When MnRb2Po2S6 (P6_3/mcm) is calculated with r2SCAN+rVV10, the mean Bader basin volume (Rb) is 28.3 Å³, the mean Bader basin volume (Mn) is 11.9 Å³, the mean Bader basin volume (Po) is 20.8 Å³ and the mean Bader basin volume (S) is 31.3 Å³. When AgNa2ICl6 (P1) is calculated with r2SCAN+rVV10, the mean Bader basin volume (Na) is 9.8 Å³, the mean Bader basin volume (Ag) is 19.4 Å³, the mean Bader basin volume (I) is 28.3 Å³ and the mean Bader basin volume (Cl) is 33.0 Å³. We ran r2SCAN meta-GGA on NbInS2 (P-6m2) and found that its mean Bader basin volume (In) is 26.6 Å³, its mean Bader basin volume (Nb) is 12.9 Å³ and its mean Bader basin volume (S) is 21.9 Å³. We ran r2SCAN meta-GGA on Cs2SrN12 (Cmcm) and found that its mean Bader basin volume (Cs) is 35.6 Å³, its mean Bader basin volume (Sr) is 17.4 Å³ and its mean Bader basin volume (N) is 15.3 Å³. We ran r2SCAN meta-GGA on InSb2O4Cl (P4/mmm) and found that its mean Bader basin volume (In) is 11.4 Å³, its mean Bader basin volume (Sb) is 17.5 Å³, its mean Bader basin volume (O) is 12.2 Å³ and its mean Bader basin volume (Cl) is 26.0 Å³. When Tl2ZnGeTe4 (I-42m) is calculated with r2SCAN+rVV10, the mean Bader basin volume (Tl) is 28.4 Å³, the mean Bader basin volume (Zn) is 16.3 Å³, the mean Bader basin volume (Ge) is 19.3 Å³ and the mean Bader basin volume (Te) is 37.8 Å³. When PuPb3Na2Se6 (C2/m) is calculated with r2SCAN+rVV10, the mean Bader basin volume (Na) is 9.6 Å³, the mean Bader basin volume (Pb) is 25.5 Å³, the mean Bader basin volume (Pu) is 20.5 Å³ and the mean Bader basin volume (Se) is 35.1 Å³. We ran r2SCAN meta-GGA on HgLiRbF6 (P312) and found that its mean Bader basin volume (Rb) is 26.9 Å³, its mean Bader basin volume (Li) is 3.0 Å³, its mean Bader basin volume (Hg) is 14.3 Å³ and its mean Bader basin volume (F) is 16.5 Å³. When SnPd4Sc (C2/m) is calculated with r2SCAN meta-GGA, the mean Bader basin volume (Sc) is 10.0 Å³, the mean Bader basin volume (Pd) is 18.0 Å³ and the mean Bader basin volume (Sn) is 16.9 Å³. We ran r2SCAN meta-GGA on Fe3Mn4Sc2C3 (C2/c) and found that its mean Bader basin volume (Sc) is 10.1 Å³, its mean Bader basin volume (Mn) is 10.5 Å³, its mean Bader basin volume (Fe) is 15.7 Å³ and its mean Bader basin volume (C) is 10.5 Å³. We ran r2SCAN meta-GGA on CaPd3P (Aea2) and found that its mean Bader basin volume (Ca) is 13.3 Å³, its mean Bader basin volume (Pd) is 20.3 Å³ and its mean Bader basin volume (P) is 14.9 Å³. We ran r2SCAN+rVV10 on TlTmTe2 (R-3m) and found that its mean Bader basin volume (Tl) is 31.7 Å³, its mean Bader basin volume (Tm) is 16.6 Å³ and its mean Bader basin volume (Te) is 42.3 Å³.